DFT results

vanadium tin sulfide VSnS4 (C2/m), isolated sheet, 1 ML / r2SCAN+rVV10 / D(E) averaged from about 0.2 eV below to about 0.2 eV above EF: 0.304 states/eV per atom / spin polarization near EF: 83.52 % / maximum atom-resolved spin moment: 1.159 Bohr magnetons
ordered In0.75Ga0.25P (Amm2), neutral missing P atom (next to 1 Ga and 3 In), 32-atom supercell, referenced to the pure elements / DFT (LDA) (remark: doubtful: it includes the strain energy of another functional's geometry) / formation enthalpy: 2.62 eV